Simulation summary

At the HISS level, an interstitially incorporated O2 molecule in underdense amorphous InGaZnO4 (density 5.53 g cm⁻³) (remark: a learned potential made the glass; not checked against measurements; it may sooner change its charge at most sites; a lower hop is often missed; one hop doesn't show how mobile it is) shows a standard deviation over sites beside voids of the lowest single-hop barrier (charge 0, O2 moves to another place) of 1.03 eV.